First-principles data

derived from r²SCAN, and from the RPA on the lowest face (on RPBE's orbitals, with r²SCAN's relaxation) predicts that half-Heusler ZrIrAs [F-43m] has a Griffith toughness by the RPA of 0.802 MPa √m.
derived from r²SCAN, and from the RPA on the lowest face (on RPBE's orbitals, with r²SCAN's relaxation) predicts that cubic CaF2 has a Griffith toughness by the RPA of 0.332 MPa √m.
derived from r²SCAN, and from the RPA on the lowest face (on RPBE's orbitals, with r²SCAN's relaxation) predicts that antifluorite K2O has a Griffith toughness by the RPA of 0.14 MPa √m.
derived from r²SCAN, and from the RPA on the lowest face (on RPBE's orbitals, with r²SCAN's relaxation) predicts that zinc-blende MgSe has a Griffith toughness by the RPA of 0.237 MPa √m.